Computed values

RuO2 adsorbed on Ru(0001) precovered with 5.9 I per nm², 1.02 nm² cell
functional: r2SCAN+rVV10//rev-vdW-DF2
remark: the same calculation in rev-vdW-DF2 missed its lab check on clean surfaces
adsorption energy (negative if bound): -4.36 eV
change in adsorption energy from the clean surface (positive if weaker): 1.15 eV